Computed values

tetragonal Ba₂AgZn₃Bi₄ [P4̄m2] by r2SCAN+rVV10 => formation energy -0.46 eV/atom
monoclinic Sc₄ZrRh [C2/m] by DFT-r2SCAN => formation energy -0.33 eV/atom
Na3Eu3GaSb4 [P63mc] by r2SCAN+rVV10 => formation energy -0.88 eV/atom
triclinic C₁₈H₂₄CuN₆O₁₀ [P1̄] by r2SCAN+rVV10 => formation energy -0.42 eV/atom
hexagonal Y₂CuAl₃ [P6₃/mmc] by DFT-r2SCAN => formation energy -0.50 eV/atom
BaAgSeBr [R-3m] by r2SCAN+rVV10 => formation energy -1.53 eV/atom
tetragonal YPd₄AuAl₂ [I4/mmm] by DFT-r2SCAN => formation energy -0.92 eV/atom
monoclinic CsTl₂AtF₂ [P2₁/m] by r2SCAN+rVV10 => formation energy -1.79 eV/atom